First-principles data

Li₂CmMo₄PoO₁₆ [P-4] | r2SCAN meta-GGA | total magnetic moment: 0.00 μB per formula unit